Simulation summary

Compound & Method & Remark & Result \\
\hline
Mo(110) on SrO-ended SrTiO3(001) (cubic perovskite structure) & r²SCAN+rVV10 with HSE06 band edges & - & electron barrier 0.129 eV \\
Pm-3m YB6(110) on P63mc CdS(11-20) & r²SCAN+rVV10 with HSE06 band edges & this method failed a lab check: a barrier's change between two metals on one substrate & electron barrier 0.309 eV; hole barrier 1.88 eV \\
R-3m PdCoO2(01-12) on P4/nmm TmOI(001) & r²SCAN+rVV10 with HSE06 band edges & this method failed a lab check: a barrier's change between two metals on one substrate; 4f levels left out & electron barrier 2.08 eV; hole barrier 1.94 eV \\
WSi$_{2}$ in contact with InAlAs$_{2}$(110) & r²SCAN with HSE06 band edges & this method failed a lab check: a barrier's change between two contacts on one III–V crystal; this method failed a lab check: a barrier's change between two nitrides or other such compounds on Si or Ge & electron barrier 0.403 eV; hole barrier 0.957 eV \\
rhombohedral PdCoO$_{2}$(01$\bar{1}$2)/c-BN(110) interface & r²SCAN+rVV10 with HSE06 band edges & this method failed a lab check: a barrier's change between two metals on one substrate & electron barrier 3.44 eV; hole barrier 2.35 eV \\
YAs on InP(001) & r²SCAN with HSE06 band edges & this method failed a lab check: a barrier's change between two contacts on one III–V crystal; this method failed a lab check: a barrier's change between two nitrides or other such compounds on Si or Ge & electron barrier -0.322 eV; hole barrier 1.66 eV \\
bcc K(110)/post-perovskite CaPtO$_{3}$(110) interface & r²SCAN+rVV10 with HSE06 band edges & this method failed a lab check: a barrier's change between two metals on one substrate & electron barrier 2.19 eV; hole barrier 0.921 eV \\
film of Ir(001) on corundum-type Al$_{2}$O$_{3}$(11$\bar{2}$0) & r²SCAN+rVV10 with HSE06 band edges & - & electron barrier 3.77 eV \\
WC-type ZrTe(10$\bar{1}$0)/orthorhombic PbZrO$_{3}$(001) interface & r²SCAN+rVV10 with HSE06 band edges & this method failed a lab check: a barrier's change between two metals on one substrate & electron barrier 2.30 eV; hole barrier 1.24 eV \\
film of amorphous Si$_{0.5}$Ti$_{0.5}$O$_{1.71}$N$_{0.19}$ on 4H-SiC & r²SCAN with hybrid band edges & a learned potential made the glass; this method failed a lab check: barrier for electrons & electron barrier 0.677 eV \\
film of Ni(001) on Si-ended La$_{2}$SiO$_{5}$(010) & r²SCAN+rVV10 with HSE06 band edges & - & electron barrier 2.34 eV \\
YAs in contact with Ga$_{2}$AsP(110) & r²SCAN with HSE06 band edges & this method failed a lab check: a barrier's change between two contacts on one III–V crystal; this method failed a lab check: a barrier's change between two nitrides or other such compounds on Si or Ge & electron barrier 1.17 eV; hole barrier 0.639 eV \\
film of Nb(110) on polar orthorhombic hafnia-type HfO$_{2}$(100) & r²SCAN+rVV10 with HSE06 band edges & - & electron barrier 1.73 eV \\
film of Au(111) on HfSiO$_{4}$(101) & r²SCAN+rVV10 with HSE06 band edges & - & electron barrier 4.47 eV \\
Fm-3m Pd(100) on Cm InGa3N4(010) [wurtzite (11-20)] & r²SCAN+rVV10 with HSE06 band edges & this method failed a lab check: a barrier's change between two metals on one substrate & electron barrier 0.718 eV; hole barrier 1.47 eV \\
fcc Cu(110)/cubic BP(110) interface & r²SCAN+rVV10 with HSE06 band edges & this method failed a lab check: a barrier's change between two metals on one substrate & electron barrier 1.17 eV; hole barrier 0.781 eV \\